{"compound": "α-cristobalite SiO2(101) with 4.9 single silanols per nm²", "system": "Te atom (in C5H14OSbSiTe; bonded to Si and Sb) of the adsorbed product of the step O-Sb(OEt)2* + Te(SiMe3)2 → O-Sb(OEt)(Te(SiMe3))* + SiMe3(OEt) (earlier: Sb(OEt)3 binds at O-H and loses OEt as EtOH), coverage 0.61 per nm²", "method": "r2SCAN ΔSCF on r2SCAN+rVV10 geometries", "remark": "not checked against measurements; the product may have lower forms; less sure, as electrons probably drifted into a level that the hole pulls down", "core-level Te 3d5/2 binding-energy shift (relative to Te bonded to 2 Si in gaseous Te(SiMe3)2) [eV]": 0.11, "final-state (screening) part of the Te 3d5/2 shift (relative to Te bonded to 2 Si in gaseous Te(SiMe3)2) [eV]": -0.80}